First-principles data

| Compound | Symmetry | System | Theory | Remark | Result |
|---|---|---|---|---|---|
| Sn3Ge3Si2 | Pmm2 | arsenic on the silicon site (next to 2 Ge and 2 Sn), 1 out of 8 | DFT-LDA | - | calculated ε(lowest unoccupied) − ε(highest occupied) 0.000 eV |
| chalcopyrite copper gallium telluride | - | - | DFT (PBEsol) | - | median optical excitation energy 2.814 eV |
| NiCu4 | I4/m | - | OFR2 | doubtful: it includes the strain energy of another functional's geometry | ΔHf 0.01 eV atom⁻¹ |
| (100)-oriented HgCdS2 surface | Pna21 | 3.6-Å-thick slab | r2SCAN meta-GGA | - | calculated electronic band gap 1.71 eV |
| VRh5 | - | (010) film, about 11 Å thick | DFT (PBEsol) | - | E_vac − EF 4.83 eV |
| (010)-oriented nickel(II) tungstate surface | P2/c | 11.2-Å-thick slab | HSE06 hybrid DFT | not the ground state | magnetic moment 0.33 μB per atom |
| (110)-oriented Al5Cu3NiCo surface | P4mm | 8.2-Å-thick slab | r2SCAN meta-GGA | - | avg. NN distance rNN 2.479 Å; geometric slab thickness excluding atomic radii 6.382 Å; minimum atomic pair distance r_min 2.375 Å |
| BeZnS2 | I-42d | B substituting for Zn, 1 in 8 | r2SCAN meta-GGA | - | lattice parameter a 5.125 Å; unit-cell parameter c 9.953 Å; average nearest-neighbor distance at the 4-coordinate dopant site 2.041 Å; change in average atomic volume -2.878 % |
| Pd8Cd3Ga | P1 | - | DFT (PBEsol) | - | mean density of states in a window of roughly ±0.4 eV centred on EF 0.408 states/eV per atom; energy of mixing ΔE_mix (reference states: Pd2Cd and Pd2Ga, both in space group C2/m) 1.730 meV/atom |
| FeNa2Se2 | Ibam | - | PBEsol+SOC | not the ground state | maximum atom-resolved spin moment 3.217 μB; largest magnitude of the atomic orbital moment μL 0.089 μB |
| Sc3Rh2Al | P4/mmm | (110) surface, 6.8 Å film | HISS | doubtful: it includes the strain energy of another functional's geometry | surface formation energy 1.69 J m⁻² |
| (110)-oriented In4Ti5 surface | I4/mmm | 7.1-Å-thick slab | DFT-LDA | - | E_vac − EF 4.46 eV |